First-principles data

Compound; Case; Method; Remark; Result
α-cristobalite SiO2(101) with 4.9 single silanols per nm²; "reaction O-AlCl2* + H → O-AlCl* + HCl (ligand's removal by a hydrogen atom; following O-H* + AlCl3 → O-AlCl2* + HCl; the grafted Al is bonded to one O and one OH of the surface), 1.63 nm² cell"; r2SCAN+rVV10; not checked against measurements; "adsorption energy of the reactant before it reacts (negative values mean binding) -0.10 eV; reaction energy after desorption of the gaseous product, relative to the separated reactants 0.92 eV; pre-desorption reaction energy, from separated reactants to adsorbed products 0.53 eV; energy of desorption of the gaseous product 0.40 eV"
clean (001) surface of silicon with 2×1 periodicity; "reaction Si3H8(g) → Si2H5* + SiH3* (dissociative adsorption; the two halves go to facing atoms of two dimer rows) at whichever two nearby dimer atoms give the lowest path (bare Si and bare Si), in-plane supercell area 2.36 nm²"; rev-vdW-DF2//r2SCAN+rVV10; not checked against measurements; "adsorption energy of the reactant before it reacts (negative values mean binding) -0.78 eV; product energy referenced to the separated reactants, at the energetically preferred site found -2.60 eV"